Computed values

According to PET-MAD-S 1.6 (machine-learned potential), tetragonal AgCuHgGeS4 [I-4, No. 82] (-3% uniaxial strain along [100], other dimensions held) has an energy relative to the unstrained cell of 4.767 meV/atom and a uniaxial stress, positive in tension of -2.471 GPa. At the DFT (r2SCAN) level, tetragonal Rb4HfSe4 [I-42m, No. 121] (+0.75% biaxial strain in the (001) plane) shows an energy relative to the unstrained cell of 0.389 meV/atom and a mean in-plane stress, positive in tension of 0.186 GPa. According to DFT (PBEsol), monoclinic Nb12WO33 [C2, No. 5] (+1% biaxial strain in the (100) plane, other dimensions held) has an energy relative to the unstrained cell of 2.972 meV/atom and a mean in-plane stress, positive in tension of 3.494 GPa. According to MACE-MPA-0 (machine-learned potential), tetragonal ordered Si0.125Ge0.875 [P-4m2, No. 115] (-1.5% uniaxial strain along [001]) has an energy relative to the unstrained cell of 1.297 meV/atom and a uniaxial stress, positive in tension of -1.191 GPa. At the SevenNet-0 (machine-learned potential) level, α-PbO2-type GeO2 [Pbcn] (-3% biaxial strain in the (010) plane) shows an energy relative to the unstrained cell of 21.91 meV/atom and a mean in-plane stress, positive in tension of -12.55 GPa. According to MEAM (force field), orthorhombic Ni2Cu3 [Immm, No. 71] (-1% biaxial strain in the (100) plane) has an energy relative to the unstrained cell of 2.120 meV/atom and a mean in-plane stress, positive in tension of -2.997 GPa. At the MACE-MPA-0 (machine-learned potential) level, rhombohedral Ti7Mo6 [R-3m, No. 166] (-0.75% biaxial strain in the (0001) plane) shows an energy relative to the unstrained cell of 1.765 meV/atom and a mean in-plane stress, positive in tension of -2.245 GPa. At the PET-OMAD-S+D3(BJ) (machine-learned potential) level, HfZrPt2AlBi [I-4] (-2% uniaxial strain along [001]) shows an energy relative to the unstrained cell of 4.182 meV/atom and a uniaxial stress, positive in tension of -3.311 GPa. At the DFT (PBEsol) level, rhombohedral B5PAs3Sb [R3m, No. 160] (+3% biaxial strain in the (10-10) plane, other dimensions held) shows an energy relative to the unstrained cell of 26.23 meV/atom and a mean in-plane stress, positive in tension of 9.387 GPa. At the DFT (r2SCAN) level, monoclinic ordered Ta1.5Nb0.5O5 [Cm, No. 8] (+1.6% biaxial strain in the (001) plane) shows an energy relative to the unstrained cell of 10.98 meV/atom and a mean in-plane stress, positive in tension of 7.985 GPa. At the MACE-MPA-0 (machine-learned potential) level, hexagonal RuCo5Cu2 [P-6m2, No. 187] (+2.25% shear strain between [11-20] and [0001]) shows an energy relative to the unstrained cell of 1.214 meV/atom and a shear stress of 1.467 GPa. At the ADP (force field) level, body-centered cubic Nb (-1% uniaxial strain along [001]) shows an energy relative to the unstrained cell of 0.927 meV/atom and a uniaxial stress, positive in tension of -1.631 GPa. At the MACE-MPA-0 (machine-learned potential) level, rock-salt CdTe [Fm-3m, No. 225] (+0.75% biaxial strain in the (110) plane) shows an energy relative to the unstrained cell of 0.705 meV/atom and a mean in-plane stress, positive in tension of 0.516 GPa. At the GFN1-xTB (tight binding) level, Si3Ge5 [R3m] (+1.5% biaxial strain in the (0001) plane) shows an energy relative to the unstrained cell of 4.854 meV/atom and a mean in-plane stress, positive in tension of 2.166 GPa. According to MACE-MPA-0 (machine-learned potential), Mn3Cu [Pmmn] (-2.25% uniaxial strain along [001]) has an energy relative to the unstrained cell of 2.975 meV/atom and a uniaxial stress, positive in tension of -3.205 GPa. According to PET-OMAD-S (machine-learned potential), C49 HfGe2 (-3% uniaxial strain along [100]) has an energy relative to the unstrained cell of 6.409 meV/atom and a uniaxial stress, positive in tension of -3.963 GPa.